Simulation summary

crystal, symmetry, case, method, result
Y2Cu15(0001), "R-3m, rhombohedral", slab: large, r²SCAN, adsorption energy E_ads of H at the r2SCAN level -0.14 eV; adsorption energy E_ads of S at the r2SCAN level -1.22 eV; r2SCAN-calculated ΔΔE_ads(H − S) 1.08 eV
Ni2GeAs, P-6m2, "(10-11) surface, slab: large", r²SCAN, adsorption energy E_ads of H at the r2SCAN level -0.20 eV; adsorption energy E_ads of O at the r2SCAN level 0.68 eV; r2SCAN-calculated ΔΔE_ads(H − O) -0.88 eV
half-Heusler MgNiSb(110), -, -, r²SCAN, adsorption energy E_ads of H at the r2SCAN level -0.61 eV
Mn2FeAl3, P4/mmm, (001) surface, r²SCAN, adsorption energy E_ads of H at the r2SCAN level -0.55 eV